| crystal | case | functional | remark | (+2/0) charge transition level above the VBM of monoclinic HfO2 [eV] |
|---|---|---|---|---|
| oxygen vacancy with 2 nearby Hf replaced by 2 Al, near the interface of monoclinic HfO2(001) with amorphous SiO2 | 0.7 Å into the monoclinic HfO2 from interface 1 | r²SCAN | one site in one model; involves a charge at which the stack's own anions bond to each other; the same calculation in HSE06 missed its lab check | 0.48 |